Calculated properties

LaScS3 (No. 62), evaluated at temperature T = 600 K
functional: r²SCAN
50% quantile of the κ_L-weighted phonon frequency distribution for a 100 nm grain size: 54 cm-1
90% quantile of the κ_L-weighted phonon frequency distribution for a 100 nm grain size: 241 cm-1

BiScSe3 (P21/m), at 300 K
functional: r2SCAN+rVV10
50% quantile of the κ_L-weighted phonon frequency distribution for a 100 nm grain size: 45 cm-1
90% quantile of the κ_L-weighted phonon frequency distribution for a 100 nm grain size: 149 cm-1

Ba2SiTe2S2 (No. 11), evaluated at temperature T = 600 K
functional: r2SCAN+rVV10
50% quantile of the κ_L-weighted phonon frequency distribution for a 100 nm grain size: 35 cm-1
90% quantile of the κ_L-weighted phonon frequency distribution for a 100 nm grain size: 80 cm-1

ZnRh2O4 (Fd-3m), at 300 K
functional: r²SCAN
50% quantile of the κ_L-weighted phonon frequency distribution for a 100 nm grain size: 117 cm-1
90% quantile of the κ_L-weighted phonon frequency distribution for a 100 nm grain size: 255 cm-1

ilmenite-type TiSnO3 (No. 148), evaluated at temperature T = 600 K
functional: r2SCAN+rVV10
50% quantile of the κ_L-weighted phonon frequency distribution for a 100 nm grain size: 49 cm-1
90% quantile of the κ_L-weighted phonon frequency distribution for a 100 nm grain size: 236 cm-1

InGa2As3 (No. 9), evaluated at temperature T = 600 K
functional: r2SCAN+rVV10
50% quantile of the κ_L-weighted phonon frequency distribution for a 100 nm grain size: 56 cm-1
90% quantile of the κ_L-weighted phonon frequency distribution for a 100 nm grain size: 137 cm-1

Mg3CoO4 (Cmmm), at 300 K
functional: r2SCAN+U
50% quantile of the κ_L-weighted phonon frequency distribution for a 100 nm grain size: 213 cm-1
90% quantile of the κ_L-weighted phonon frequency distribution for a 100 nm grain size: 401 cm-1

AuGaO2 (P63/mmc), at 300 K
functional: r²SCAN
50% quantile of the κ_L-weighted phonon frequency distribution for a 100 nm grain size: 101 cm-1
90% quantile of the κ_L-weighted phonon frequency distribution for a 100 nm grain size: 253 cm-1